Computed values

## gallium zinc oxide (amorphous, 2 Ga per 1 Zn), Ga atom (with a share of the trapped electrons; neighbours O at 1.87, 1.92 and 1.98 Å; nearest metal Ga at 2.56 Å; 1.45 Å from the defect) at an O vacancy (charge 0; the missing O was bonded to 2 Ga and 1 Zn; nearest metals Ga at 1.4 Å, Ga at 1.6 Å, Zn at 2.4 Å, Ga at 3.1 Å and Ga at 3.3 Å)
LAK ΔSCF on r2SCAN geometries results
remark: not checked against measurements; a learned potential made the glass
ΔEB(Ga 2p) with respect to the pristine-film Ga average: -0.11 eV

## SiO₂/GaN (polar faces), Ga atom (bonded to 2 N at 1.95 to 1.98 Å and 1 Si at 2.44 Å; 2.3 Å from the defect's centre; 0.3 Å into the GaN from the interface at the Ga face (0001) of GaN) at an N vacancy (charge +1; 1.3 Å into the GaN from the interface at the Ga face (0001) of GaN) in a stack
r2SCAN ΔSCF on HSE06 geometries results
remark: atoms' shifts narrowly missed their lab check; one small model of the interface; atoms move off their sites
ΔBE(Ga 2p) vs. the interior average of defect-free GaN: 0.79 eV

## a-InGaZnO (In:Ga:Zn = 3:2:1), Ga atom (neighbours O at 1.87, 1.87 and 1.95 Å; H at 1.61 and 2.00 Å; nearest metal Zn at 3.17 Å; 1.61 Å from the defect) at an O vacancy holding two H (charge 0; as two H on metals; the missing O was bonded to 1 In, 1 Ga and 1 Zn; nearest metals Ga at 1.8 Å, Zn at 1.9 Å, In at 2.2 Å, Ga at 3.2 Å and Ga at 3.5 Å)
r2SCAN ΔSCF results
remark: not checked against measurements; a learned potential made the glass
ΔEB(Ga 2p) with respect to the pristine-film Ga average: -0.14 eV